Calculations on one hydrogen atom incorporated on the aluminum sublattice of Al<sub>3</sub>Sc at 2.5 Å below the Al/Sc-terminated (111) face (H sits at the side of the vacancy, whose formation is included) with rev-vdW-DF2 (remark: this method missed its lab check on pure metals; metastable, as the impurity lies lower away from the site) yield a substitution energy (H taken from gaseous ½ H2, Al returned to solid Al) of 1.52 eV and an energy of segregation from the corresponding site 4.9 Å deep to this site (negative if favorable) of -0.04 eV.
With BEEF-vdW on rescaled rev-vdW-DF2 geometries, we obtain for Pt_Al in RuAl(110) (top surface layer, Al/Ru-terminated) (remark: the same calculation in rev-vdW-DF2 missed its lab check on pure metals) a substitution energy of Pt for Al relative to bulk Pt and bulk Al of 1.38 eV and an energy of segregation from the corresponding site 4.2 Å deep to this site (negative if favorable) of -0.43 eV.
With rev-vdW-DF2, we obtain for the Si-terminated C54-TiSi<sub>2</sub>(111) slab with one As-for-Si substitution in its top atomic layer (lattice parameters a < b < c) (remark: this method missed its lab check on pure metals; the clean surface is partly reconstructed) an energy change on replacing one silicon atom with arsenic drawn from gaseous AsH<sub>3</sub> less 3/2 H<sub>2</sub>, the removed atom going to solid silicon of -1.44 eV and an energy of segregation from the corresponding site 4.4 Å deep to this site (negative if favorable) of -0.71 eV.
Calculations on substitutional I at the Mo site 0.1 Å below the Mo/Si-terminated (110) surface of tetragonal MoSi<sub>2</sub> (I moves off-site on relaxation) with r2SCAN+rVV10 on rescaled rev-vdW-DF2 geometries (remark: the same calculation in rev-vdW-DF2 missed its lab check on pure metals; metastable, as the impurity lies lower away from the site) yield an I_Mo defect formation energy with chemical potentials fixed by gas-phase HI minus ½ H<sub>2</sub> for I and the elemental solid for Mo of 0.52 eV and an energy of segregation from the corresponding site 4.6 Å deep to this site (negative if favorable) of -8.35 eV.
Calculations on In in place of one Al atom 4.7 Å below the Al-terminated θ-CuAl2(001) surface with rev-vdW-DF2 (remark: this method missed its lab check on pure metals) yield an energy change on replacing one aluminum atom with indium drawn from gaseous InH<sub>3</sub> less 3/2 H<sub>2</sub>, the removed atom going to solid aluminum of -1.45 eV.
Calculations on Ru/Si-terminated RuSi(110) (CsCl structure) with one Si atom at a depth of 4.2 Å replaced by Mo with RPBE on rescaled rev-vdW-DF2 geometries (remark: the same calculation in rev-vdW-DF2 missed its lab check on pure metals) yield a substitution energy of Mo for Si relative to bulk Mo and bulk Si of 2.15 eV.
With rev-vdW-DF2, we obtain for a substitutional In impurity at a lattice site 5.2 Å beneath the (110) surface of Rh (remark: this method missed its lab check on pure metals) an energy change on replacing one rhodium atom with indium drawn from gaseous InH<sub>3</sub> less 3/2 H<sub>2</sub>, the removed atom going to solid rhodium of -2.27 eV.
With BEEF-vdW on rescaled rev-vdW-DF2 geometries, we obtain for stepped Ru(10-15) with one Ru atom at a depth of 0.8 Å replaced by Ni (remark: the same calculation in rev-vdW-DF2 missed its lab check on pure metals) a substitution energy E<sub>sub</sub> (Ni from FM bulk Ni, Ru to bulk Ru) of 0.01 eV and an energy of segregation from the corresponding site 3.9 Å deep to this site (negative if favorable) of -0.35 eV.
Calculations on hydrogen incorporated at one Si lattice site 4.5 Å beneath the CoSi<sub>2</sub>(111) surface (Si-terminated) (H sits at the side of the vacancy, whose formation is included) with r2SCAN+rVV10 on rescaled rev-vdW-DF2 geometries (remark: the same calculation in rev-vdW-DF2 missed its lab check on pure metals; the thin clean slab is slightly more stable with its upper planes slid) yield a substitution energy (H taken from gaseous ½ H2, Si returned to solid Si) of 2.28 eV and an energy of segregation from the corresponding site 6.1 Å deep to this site (negative if favorable) of -0.05 eV.
With r2SCAN+rVV10 on rescaled rev-vdW-DF2 geometries, we obtain for B in place of one Cu atom 5.4 Å below the Cu(100) surface (remark: the same calculation in rev-vdW-DF2 missed its lab check on pure metals) an energy change on replacing one copper atom with boron drawn from gaseous BH<sub>3</sub> less 3/2 H<sub>2</sub>, the removed atom going to solid copper of 0.78 eV.
With rev-vdW-DF2, we obtain for substitutional Ge at the Si site 4.9 Å below the Ni/Si-terminated NiSi(111) surface (axes chosen so that b < a < c) (remark: this method missed its lab check on pure metals) a substitution energy of Ge for Si relative to bulk Ge and bulk Si of 0.46 eV.
Calculations on C in place of one W atom 1.5 Å below the W(100) surface (C relaxes off the site) with RPBE on rescaled rev-vdW-DF2 geometries (remark: the same calculation in rev-vdW-DF2 missed its lab check on pure metals; metastable, as a structure with a displaced host atom lies over 1 eV lower) yield a reaction energy for C substitution on the W site, consuming CH<sub>4</sub>(g) and producing 2 H<sub>2</sub>(g) and W(s) of 1.92 eV and an energy of segregation from the corresponding site 4.6 Å deep to this site (negative if favorable) of -2.46 eV.